r2SCAN predicts that a largely disordered Al₃Cd electrode on a-ZrO₂, with 4.5 interfacial O atoms per nm² (remark: a learned potential made the glass; this method failed its lab check) has an effective work function of 3.418 eV.
r2SCAN+rVV10 with HSE06 band edges predicts that a HoAs(100) contact to GaAs(100) (remark: this method failed a lab check: a barrier's change between two metals on one substrate; 4f levels left out) has an electron barrier of 1.28 eV and a hole barrier of 0.03 eV.
r2SCAN gives a-Ga₀.₆Zr₀.₄O₁.₇ on GaN (remark: a learned potential made the glass) an insulator density of 5.076 g/cm³ and an insulator's optical permittivity of 3.842.
r2SCAN+rVV10 with HSE06 band edges predicts that Sb(0001) in contact with HfSiO₄(101) has an electron barrier of 4.40 eV.
r2SCAN+rVV10 predicts that C2/m Al2O3(100) on Im-3m Fe(100) (remark: an idealized interface; this method failed its lab check) has an inverse interface capacitance with relaxed ions of -0.5 m²/F and an added equivalent oxide thickness with relaxed ions of -0.2 Å.
r2SCAN+rVV10 gives W₂C(010) deposited on BeSiN₂(010) (remark: this method failed a lab check: work of separation) a work of separation of 4.01 J/m².
r2SCAN gives ScGe on F-terminated diamond(110) an interface energy of -4.95 J/m².
r2SCAN+rVV10 predicts that Au(111) in contact with baddeleyite-type HfO₂(001) has a spacing of 2.07 Å.
r2SCAN gives the 6H-SiC(0001)–Ta interface an interface energy of 0.85 J/m².
r2SCAN+rVV10 with HSE06 band edges predicts that a ScNbO₄(010)/RuIn₃(001) stack has a valence offset (film less substrate) of -4.16 eV and a conduction offset (film less substrate) of 0.42 eV.
r2SCAN+rVV10 with HSE06 band edges gives P63/mmc PtSb(10-10) on Pbca PdS2(001) (remark: this method failed a lab check: a barrier's change between two metals on one substrate) an electron barrier of 0.33 eV and a hole barrier of 0.58 eV.
r2SCAN gives W on GaN(000-1) an interface energy of 1.97 J/m².